| Formula | System | Functional | Remark | Thermodynamic transition level ε(-1/-2) relative to the valence band maximum at a hydrostatic volumetric strain of -1.5% [eV] | Thermodynamic transition level ε(-1/-2) relative to the valence band maximum at a hydrostatic volumetric strain of +1.5% [eV] | Thermodynamic transition level ε(-1/-2) relative to the valence band maximum under -2% biaxial strain in the (001) plane [eV] | Thermodynamic transition level ε(-1/-2) relative to the valence band maximum under +2% biaxial strain in the (001) plane [eV] | ε(-1/-2) − E_VBM for the lowest-energy orientation under [100] uniaxial stress at -1% strain [eV] | ε(-1/-2) − E_VBM for the lowest-energy orientation under [100] uniaxial stress at +1% strain [eV] |
|---|---|---|---|---|---|---|---|---|---|
| hafnon (hafnium orthosilicate) | boron-for-silicon substitution complexed with an aluminum-for-silicon substitution, most stable geometry for each charge state | DFT-HSE06 | the pair may not be bound; the supercell may bias an open shell's anisotropy; not checked against measurements | 1.463 | 1.462 | 1.406 | 1.498 | 1.481 | 1.504 |